breakdown of CCH2CH2CCCH2CHC* into CCH2CH2C* and CCH2CHC* on an Ir(211) surface carrying a preadsorbed O layer of 3.7 atoms per nm², 1.09 nm² cell / RPBE//rev-vdW-DF2 / Ea,rev (from separately adsorbed products) 1.13 eV / ETS(covered) − ETS(clean), both relative to the gas phase 1.17 eV
one N atom replacing one O atom in a-InGaZnO4 at a reduced density of 4.75 g/cm³, at an O site originally bonded to Ga at 1.84 Å, Ga at 2.02 Å, In at 2.25 Å, Zn at 2.35 Å / HSE06 (relaxed in HSE06) (remark: a learned potential made the glass; not checked against measurements, and a related check on crystals missed; one site in one model) / (+1/0) donor level below the conduction band 0.89 eV / (0/−1) acceptor level below the conduction band 1.01 eV / (+1/−1) transition level above the valence band 1.69 eV / (+1/0) donor level above the valence band 1.75 eV / (0/−1) acceptor level above the valence band 1.63 eV
Hf in place of one Si atom 4.9 Å below the Ni/Si-terminated NiSi(111) surface, axes b < a < c / BEEF-vdW on rescaled rev-vdW-DF2 geometries (remark: the same calculation in rev-vdW-DF2 missed its lab check on pure metals) / Hf-for-Si substitution energy vs. solid hafnium and silicon 0.43 eV
the gas-phase dissociative ionization e⁻ + i-C3F7OCH3 → (CF3)2CFOCH2 + H⁺ + 2 e⁻, parent molecule: heptafluoroisopropyl methyl ether / B2GP-PLYP-D3(BJ)//ωB97X-D3(BJ) (remark: this method's mean absolute error is over its lab check's limit) / thermochemical threshold at 0 K 17.74 eV
oxygen vacancy (V_O) close to the interface between amorphous SiO2 and amorphous InGaZnO4, 5.5 Å into the amorphous SiO2 from interface 1, total charge +1, reaction: among the atoms of Si-H-Si, a step that breaks O-Si and Si-H and forms In-O, O-H and Si-Si / HSE06 + transition-state theory with a kT/h prefactor (remark: one path at one site in one model; a more direct path may be much lower; not checked against measurements) / log10 kf (kf in s⁻¹, ZPE-corrected) at 125 °C -51.8 / log10 kf (kf in s⁻¹, ZPE-corrected) at 400 °C -25.1 / zero-point-corrected log10 of the reverse reaction rate in s⁻¹ at 125 °C -32.2 / zero-point-corrected log10 of the reverse reaction rate in s⁻¹ at 400 °C -13.6
InP (F-43m), under a constant hydrostatic pressure of 8 GPa, in tension along [100], other stresses relaxed, stress and strain counted from the hydrostatic state / DFT-r2SCAN (remark: past the first instability in r2SCAN) / separation of the indium–phosphorus neighbours most extended by the load at 33.8% applied tensile strain 2.633 angstrom / separation of the indium–phosphorus neighbours most extended by the load at 35% applied tensile strain 2.636 angstrom
diamond cubic silicon, Ge_{Si}–S_{Si} pair, charge +2, atom: S with 3 Si at 2.39 to 2.40 Å and 1 Ge at 2.59 Å, part of the defect / HSE06 ΔSCF on r²SCAN geometries (remark: such values missed their lab check, which had only other elements; one k-point can split like atoms by about 0.3 eV; less sure, as charge may have moved towards the hole) / S 2p binding energy minus that of sulfur substituting for silicon in charge state 0 1.34 eV
the Si vacancy on Si-terminated CrB-type ZrSi(010), ideal cut, lowest-energy termination / r²SCAN + transition-state theory with r²SCAN vibrations (remark: this method missed its lab check on pure metals' adatoms) / decimal logarithm of the defect diffusivity in cm²/s for surface migration across [001] at 300 °C -21.8 / log₁₀ δD (surface mass transport, cm³/s, 100 °C, across [001], stoichiometric) -60.3 / log₁₀ δD (surface mass transport, cm³/s, 300 °C, across [001], stoichiometric) -42.6 / log₁₀ δD (surface mass transport, cm³/s, 400 °C, across [001], stoichiometric) -37.7
bare W(110) slab, reaction Si(nBu)(OH)3 → Si(nBu)(OH)2* + OH* (Si(nBu)(OH)3 = butyltrihydroxysilane), 1.13 nm² cell / r²SCAN+rVV10 (remark: not checked against measurements) / E(adsorbed products) − E(separated reactants), with the surface annealed -2.78 eV
gaseous GeO⁺, doublet, cation of: germanium monoxide / ωB97X-D3(BJ) / distance between the germanium and oxygen atoms 1.769 angstrom
amorphous Si3N4 film surface with NH2 and NH site densities of 4.3 and 4.3 nm⁻², respectively, reaction FC6H4NH2 → C6H5FN* + H* (by N-H scission, opening one of the surface's Si-N bonds), 1.16 nm² cell / rev-vdW-DF2//r²SCAN+rVV10 (remark: r2SCAN+rVV10 missed its lab check on barriers; a lower path may exist; its edge-sharing tetrahedra may be unusually reactive; one patch of a glass that a learned potential made; the adsorbed and transition states count from slightly different forms of the surface; the slab has a lower form) / activation energy from the adsorbed state 1.53 eV
monoclinic HfO2 (P21/c), In on Hf's site next to a vacancy of O, charge 0, spin 1/2, on the O site with 3 Hf at a mean 2.08 Å, about C1 symmetry, nucleus: O with 3 Hf at 2.10 to 2.21 Å and 1 In at 2.29 Å, 2.29 Å from the atom with the most spin / DFT-HSE06 (remark: this charge is never the stable one) / ¹⁷O A-tensor eigenvalue of smallest magnitude -18.9 MHz / ¹⁷O HFC principal value Aii (second largest in magnitude) -19.0 MHz / ¹⁷O A-tensor eigenvalue of largest magnitude -28.7 MHz / core-polarization contribution to the ¹⁷O isotropic hyperfine coupling constant 2.23 MHz
wurtzite gallium nitride (P63mc), O_{N}–Va_{N} pair, charge 0, atom: O with 4 Ga at 1.93 to 2.20 Å, part of the defect / HSE06 ΔSCF on r²SCAN geometries (remark: such values missed their lab check) / O 1s binding energy minus that of oxygen substituting for nitrogen in charge state +1 -1.11 eV
TS1 for Si–Ge bond cleavage in SiH3-GeH3 (SiGe cluster model) by aqueous HF2⁻, 3 further explicit waters, etchant at 1 mol/L, associative path; at this point: Si-F forms / B3LYP-D4/C-PCM / Si–Ge distance to the leaving group 2.456 angstrom / absolute value of the imaginary frequency 107 1/cm / incipient Si–F bond length 2.126 angstrom / ∠(incoming group···central atom–leaving group) 180 degrees
the reaction Rh(EtCp)(chd)* + H* → Rh(chd)* + EtCpH* on Rh(111), EtCpH: 1-ethylcyclopentadiene, chd: 1,3-cyclohexadiene / harmonic transition-state theory on rev-vdW-DF2 (remark: this method missed its lab check on barriers; the path may rise further; only an estimate, as no saddle converged) / log10 of the forward rate coefficient in s⁻¹ per surface site at 200 °C, for unit coverages of the reactants 5.6 / log10 of the forward rate coefficient in s⁻¹ per surface site at 300 °C, for unit coverages of the reactants 6.8 / log10 of the forward rate coefficient in s⁻¹ per surface site at 400 °C, for unit coverages of the reactants 7.7 / base-10 logarithm of the per-site reverse rate constant in s⁻¹ at 300 °C and unit coverages -4.7
gas-phase EI fragmentation pathway ReOCl2 + e⁻ → ReCl2 + O⁺ + 2e⁻ / PBE0-D3(BJ)//ωB97X-D3(BJ) (remark: not checked against measurements) / thermochemical threshold at 0 K 20.11 eV
gaseous MoH2Cl4 / ωB97X-D3(BJ) / μ 0.38 D
adsorbed B atom on the Mo(110) surface, 1.8 B atoms/nm², most stable site / RPBE on rescaled rev-vdW-DF2 geometries (remark: the same calculation in rev-vdW-DF2 missed its lab check on pure metals) / binding energy of B to the surface with respect to gaseous BH3 minus 3/2 H2 (negative when exothermic) -0.73 eV
Ru(0001) (clean surface), Si atom (bonded to 3 Ru of the surface) of the adsorbed product of the step SiH2* → SiH* + H* (earlier: SiH4 dissociates at its bond to H, then the fragment gives H to the face), coverage 0.99 per nm² / r²SCAN ΔSCF on r²SCAN+rVV10 geometries (remark: not checked against measurements; one H had left the Si atom beforehand, which the equation doesn't show; the product may have lower forms) / Si 2p3/2 chemical shift from silicon bonded to 4 H in the free SiH4 molecule, vacuum-referenced by adding the adsorbate-free surface's work function -3.64 eV / initial-state Si 2p3/2 binding energy shift (vs. Si bound to 4 H in gaseous SiH4, work function of the adsorbate-free surface added) 0.81 eV / screening contribution to the Si 2p3/2 binding energy shift with respect to Si bound to 4 H in gaseous SiH4, with the work function of the adsorbate-free surface added -4.45 eV
Ga2O3 with an amorphous structure, O atom (bonded to 3 Ga; 3.16 Å from the defect) at an O vacancy holding one H (charge +1; as H on metal; the missing O was bonded to 3 Ga; nearest metals Ga at 1.8 Å, Ga at 1.8 Å, Ga at 2.6 Å, Ga at 3.1 Å and Ga at 3.4 Å) / LAK on r²SCAN geometries (remark: such values missed their lab check; a learned potential made the glass) / C_Q(¹⁷O) 6.43 MHz
Sb in place of one Al atom in the top plane of the Al-terminated θ-CuAl2(001) surface / RPBE on rescaled rev-vdW-DF2 geometries (remark: the same calculation in rev-vdW-DF2 missed its lab check on pure metals) / ΔE_sub (Sb from SbH3(g) − 3/2 H2(g), Al to Al(s)) -1.36 eV / energy change on moving the impurity to this site from an equivalent site 4.7 Å below the surface -1.28 eV
second transition state in the aqueous cleavage of the Zn-O bond of Zn(OH)(H2O)2-OIn(OH)2(H2O) (a cluster model of an oxide of In, Ga, Zn or Sn, such as IGZO or ITO) by HF with H3O⁺, 3 further explicit waters, etchant at 1 mol/L, its parts already together, a path on which the metal first binds the new group; at this point: Zn-O breaks / B3LYP-D4/C-PCM / Zn–O distance to the leaving group 3.273 angstrom / absolute value of the imaginary frequency 43 1/cm
non-crystalline Ga-Zn oxide of metal composition Ga:Zn = 1:1, Ga atom (neighbours O at 1.78, 1.84 and 1.91 Å; H at 1.67 Å; nearest metal Zn at 2.90 Å; 1.67 Å from the defect) at an O vacancy holding one H (charge -1; as H on metal; the missing O was bonded to 2 Ga and 2 Zn; nearest metals Zn at 1.9 Å, Ga at 2.1 Å, Ga at 2.1 Å, Zn at 2.2 Å and Zn at 3.2 Å) / HSE06 on r²SCAN geometries (remark: such values missed their lab check; a learned potential made the glass; metals trap two of the electrons, and in HSE06 such forms are almost never as stable as charge +1; the sign means little, as η is near 1) / ⁷¹Ga C_Q -22.7 MHz / EFG asymmetry parameter η 0.99
isolated system of one neutral fluorine atom and one neutral germanium atom, lowest electronic state found / scalar-relativistic r²SCAN / ΔE from the lowest to the next-lowest electronic configuration found at R = 0.6 Å 0.20 eV / ΔE from the lowest to the next-lowest electronic configuration found at R = 0.7 Å 0.92 eV / ΔE from the lowest to the next-lowest electronic configuration found at R = 0.8 Å 0.53 eV